{"formula": "HgS", "sg": "Pmn21", "xc": "rev-vdW-DF2", "remark": "doubtful: a label or description may not fit the structure that was computed", "unit-cell parameter a [Å]": 11.51, "unit-cell edge length b [Å]": 4.017, "c-axis lattice parameter [Å]": 6.322}
{"formula": "HfZrSn(100) surface", "sg": "P4/nmm", "case": "film thickness 10.2 Å", "xc": "LDA", "electronic density of states near the Fermi level (within about 0.2 eV) [states/eV per atom]": 1.216}